Computed values

With MS2, we obtain for monoclinic Cs₄Au₂HCl (P2/m) (remark: doubtful: it includes the strain energy of another functional's geometry) a ΔHf of -0.61 eV atom⁻¹.
Calculations on rhombohedral ordered Hg₀.₄Zn₀.₆S₀.₂Se₀.₈ (R3m) with PBEsol yield a ΔHf of -0.47 eV atom⁻¹.
Calculations on Zr2SiAsTe2 (P-4m2) with rVV10 yield a ΔHf of -0.76 eV atom⁻¹.
With LDA, we obtain for orthorhombic Sn₂SiGe₃ (Imm2) (remark: doubtful: it includes the strain energy of another functional's geometry) a ΔHf of 0.09 eV atom⁻¹.
Calculations on MoWGe2Si2 (C2/m) with LDA yield a ΔHf of -0.27 eV atom⁻¹.
Calculations on hexagonal LaNiAs (P6₃/mmc) with SevenNet-l3i5 (machine-learned potential) yield a ΔHf of -1.09 eV atom⁻¹.
Calculations on Ga3AlP3Sb (R3m) with GAM yield a ΔHf of -0.13 eV atom⁻¹.
With r²SCAN, we obtain for ZnSnBr6 (R-3) a ΔHf of -0.88 eV atom⁻¹.
With r²SCAN+SOC, we obtain for trigonal NbZr₅C₆ (P3̄m1) a ΔHf of -1.01 eV atom⁻¹.
Calculations on Pt4Au (C2/m) with optB88-vdW yield a ΔHf of 0.03 eV atom⁻¹.
With MACE-MPA-0 (machine-learned potential), we obtain for tetragonal RhCu₂Al (I4/mmm) a ΔHf of -0.37 eV atom⁻¹.
With AM05, we obtain for orthorhombic Ni₂Sn (Pmmn) a ΔHf of -0.13 eV atom⁻¹.
With optB88-vdW, we obtain for monoclinic ordered BePbP₀.₅As₁.₅ (C2) (remark: doubtful: it includes the strain energy of another functional's geometry) a ΔHf of -0.05 eV atom⁻¹.
With r²SCAN+rVV10, we obtain for orthorhombic ZnYGaSn (Pmmm) a ΔHf of -0.49 eV atom⁻¹.
With r²SCAN+D3(BJ)-ATM, we obtain for tetragonal LaTi₂TaO₈ (I4̄m2) (remark: doubtful: it includes the strain energy of another functional's geometry) a ΔHf of -3.23 eV atom⁻¹.
Calculations on rhombohedral GeHfO₃ (R3m) with r²SCAN yield a ΔHf of -2.65 eV atom⁻¹.
With vdW-DF3-opt1, we obtain for HgCd3S2Se2 (R3m) a ΔHf of -0.42 eV atom⁻¹.
With PBEsol, we obtain for monoclinic Li₂LaInTe₄ (P2/m) a ΔHf of -0.90 eV atom⁻¹.
With BEEF-vdW, we obtain for trigonal RbMgAsCl₆ (P312) a ΔHf of -1.51 eV atom⁻¹.
Calculations on tetragonal Ti₄Ru₄C₃N (I4mm) with MACE-MPA-0 (machine-learned potential) yield a ΔHf of -0.68 eV atom⁻¹.
With r²SCAN, we obtain for orthorhombic Zr₄CN₃ (Amm2) a ΔHf of -1.25 eV atom⁻¹.
With PBEsol, we obtain for tetragonal RuPdP (P4/nmm) a ΔHf of -0.50 eV atom⁻¹.
Calculations on hexagonal Zr₆Al₂P (P6̄2m) with LDA (remark: doubtful: it includes the strain energy of another functional's geometry) yield a ΔHf of -0.64 eV atom⁻¹.
With MACE-MPA-0 (machine-learned potential), we obtain for monoclinic K₂HgBr₃Cl (Cm) a ΔHf of -1.36 eV atom⁻¹.
With optB86b-vdW, we obtain for triclinic Ra₃Sr₃Se₂O₄ (P1̄) (remark: doubtful: it includes the strain energy of another functional's geometry) a ΔHf of -2.38 eV atom⁻¹.
With TPSS, we obtain for tetragonal Ca₂PtIn (P4/mmm) a ΔHf of -0.62 eV atom⁻¹.
With r²SCAN, we obtain for trigonal K₂H₂I₃Br (P3m1) a ΔHf of -1.00 eV atom⁻¹.
With PBEsol+D3, we obtain for monoclinic InGa₃Al₂As₆ (Cm) (remark: doubtful: it includes the strain energy of another functional's geometry) a ΔHf of -0.34 eV atom⁻¹.
With SCAN, we obtain for trigonal ScAg₂InO₄ (P3̄m1) (remark: doubtful: it includes the strain energy of another functional's geometry) a ΔHf of -1.91 eV atom⁻¹.
With MACE-MPA-0 (machine-learned potential), we obtain for tetragonal Na₂CdGeS₄ (I4̄) a ΔHf of -0.79 eV atom⁻¹.
Calculations on tetragonal GdGaAl₃ (I4mm) with PBEsol yield a ΔHf of -0.36 eV atom⁻¹.
Calculations on monoclinic ordered Ga₀.₂In₀.₈As (Cm) with AM05 (remark: doubtful: it includes the strain energy of another functional's geometry) yield a ΔHf of -0.23 eV atom⁻¹.